A (100) slab of Al2InZn2 (space group I4/mmm) (d_slab = 9.9 Å) was studied in DFT-PBEsol, where its work function φ equals 4.44 eV.